Crystal	Symmetry	System	Method	Remark	Result
4H-SiC	-	diffusion of Si-site Sn via Si vacancies, neutral, unpaired electrons: 2	HSE06	this method missed its lab check	migration barrier (within the (0 0 1) plane) 6.29 eV
Al2O3	C2/m	Ge migration by the interstitial mechanism, θ-phase, charge +4	HSE06	In r2SCAN a form with the displaced host atom further from the guest, or the host further rearranged, lies up to 0.2 eV below the lowest compact form	migration barrier (along [0 1 0]) 1.59 eV
anatase TiO2	-	diffusion of Ti-site Y via Ti vacancies, -5 charge state	RPA+ on r2SCAN's orbitals	The guest and the vacancy have formal charges of one sign, so they may repel, and be kept together only by the definition; this method missed its lab check	migration barrier (along [0 1 0]) 1.98 eV
Pd3As2S8	P-3m1, no. 164	Pd vacancy (V_Pd) diffusion, ion charge: 2, path: the easiest	HSE06 on a learned potential's paths	-	migration barrier 1.49 eV
vanadium phosphide (VP4)	C2/c, no. 15	P vacancy (v_P) diffusion, path: the easiest	HSE06 on a learned potential's paths	-	migration barrier 0.52 eV
zircon-type ZrSiO4	I4_1/amd, no. 141	Ni diffusing interstitially, +2 charge state, unpaired electrons: 2	HSE06	-	migration barrier (along [0 0 1]) 0.74 eV
Sc2O3	Ia-3	P migration by the interstitial mechanism, bixbyite, charge -1	r²SCAN	-	migration barrier (in all three dimensions) 1.21 eV
hexagonal La2O3	-	As diffusing interstitially, +3 charge state	CCSD(T) embedded in RPA+	The lowest form's or the saddle's largest moves, in the smaller cell and then in HSE06, add up to over 0.8 Å, so HSE06's value is less sure; In earlier runs, with structures that HSE06 relaxed itself, its barrier was 1.93 eV, so r2SCAN's may not suit this or the later methods; this method missed its lab check	migration barrier (within the (0 0 1) plane) 2.51 eV
wurtzite GaN	-	diffusion of N-site F via N vacancies, +3 charge state	RPA+ on HSE06's orbitals	The guest and the vacancy have formal charges of one sign, so they may repel, and be kept together only by the definition; this method missed its lab check	migration barrier (within the (0 0 1) plane) 3.46 eV
Y2O3	-	Y migration by the vacancy mechanism, bixbyite, charge -3	RPA+ on HSE06's orbitals	not checked against measurements	migration barrier (one hop, over the shortest distance, 3.52 Å) 3.13 eV
wurtzite AlN	P6_3mc, no. 186	Zn diffusing interstitially, neutral	r²SCAN	-	migration barrier (within the (0 0 1) plane) 0.40 eV; upper bound on the migration barrier (in all three dimensions) 2.04 eV
hexagonal BN	-	Br diffusing interstitially, +1 charge state	HSE06	this method missed its lab check	migration barrier (within the (0 0 1) plane) 0.19 eV
ZrO2	-	As migration by the interstitial mechanism, monoclinic, charge -1	r²SCAN	this method missed its lab check	migration barrier (within the (1 0 0) plane) 1.74 eV
polar orthorhombic HfO2	Pca2_1, no. 29	diffusion of O-site S via O vacancies, neutral	HSE06	At the highest saddle the closed shell isn't the lowest electronic state	migration barrier (along [1 0 0]) 2.83 eV; top of the highest hop in which the guest moves 1.87 eV
barium manganese oxide (Ba4Mn3O10)	Cmce, no. 64	Ba vacancy (V_Ba) diffusion, ion charge: 2, path: the easiest	HSE06 on a learned potential's paths	-	migration barrier 1.83 eV
β-Ga2O3	C2/m, no. 12	C diffusing interstitially, neutral	HSE06	-	migration barrier (along [0 1 0]) 1.79 eV
cuprite Cu2O	Pn-3m, no. 224	Ga diffusing interstitially, +1 charge state	HSE06	-	migration barrier (in all three dimensions) 0.64 eV
SrTiO3	I4/mcm	Mg migration by the interstitial mechanism, tetragonal, charge +2	HSE06	-	migration barrier (in all three dimensions) 0.64 eV
rutile SnO2	-	Cu diffusing interstitially, +2 charge state, unpaired electrons: 1	HSE06	this method missed its lab check	migration barrier (along [0 0 1]) 0.29 eV
wurtzite ZnO	-	diffusion of Zn-site Sc via Zn vacancies, -1 charge state	HSE06	this method missed its lab check	migration barrier (within the (0 0 1) plane) 1.26 eV
rock-salt CaO	Fm-3m	O migration by the vacancy mechanism, charge: -2, path: the easiest	HSE06 on a learned potential's paths	-	migration barrier 1.91 eV
zinc blende AlAs	-	Zn diffusing interstitially, neutral	CCSD(T) embedded in RPA+	In earlier runs, with structures that HSE06 relaxed itself, its barrier was 0.97 eV, so r2SCAN's may not suit this or the later methods; The region's orbitals weren't clearly set apart from the rest in both structures, so the two regions may not be alike	migration barrier (in all three dimensions) 0.98 eV
α-quartz GeO2	P3_121, no. 152	H diffusing interstitially, +1 charge state	r²SCAN	-	migration barrier (in all three dimensions) 0.30 eV
ordered zinc blende In0.5Ga0.5As	P-4m2, no. 115	Ag diffusing interstitially, +1 charge state	r²SCAN	-	migration barrier (in all three dimensions) 0.32 eV
GaNbO4	C2/m	O migration by the vacancy mechanism, charge: -2, path: the easiest	r2SCAN on a learned potential's paths	-	migration barrier 0.77 eV
delta-Ni2Al3	-	Al diffusing interstitially, path: the easiest	r2SCAN on a learned potential's paths	-	migration barrier 0.66 eV
wurtzite-derived ZnSiN2	-	Zn vacancy (V_Zn) diffusion, ion charge: 2, path: the easiest	r2SCAN on a learned potential's paths	-	migration barrier 0.91 eV
zinc blende ZnSe	F-43m, no. 216	Mo diffusing interstitially, +3 charge state, unpaired electrons: 3	r²SCAN	-	migration barrier (in all three dimensions) 1.44 eV
zircon-type HfSiO4	-	Ar diffusing interstitially, neutral	r²SCAN	this method missed its lab check	migration barrier (along [0 0 1]) 0.02 eV
diamond-cubic C	Fd-3m, no. 227	Hf diffusing interstitially, +1 charge state, unpaired electrons: 1	HSE06	In r2SCAN a form with the displaced host atom further from the guest, or the host further rearranged, lies up to 1.2 eV below the lowest compact form	migration barrier (in all three dimensions) 2.50 eV
CdSiP2	I-42d, no. 122	Cd vacancy (V_Cd) diffusion, ion charge: 2, path: the easiest	HSE06 on a learned potential's paths	-	migration barrier 0.77 eV
GaP	-	Na migration by the interstitial mechanism, zinc-blende, charge +1	r²SCAN	-	migration barrier (in all three dimensions) 1.13 eV